Calculated properties

an isolated pair of neutral Zr and Cs atoms, lowest electronic state found, head-on collision, by centre-of-mass energy by scalar-relativistic MP2 (remark: not checked against measurements; less sure, as one determinant describes the pair poorly) -> r$_{min}$ at 1 eV 2.475 Å, r$_{min}$ at 3 eV 2.199 Å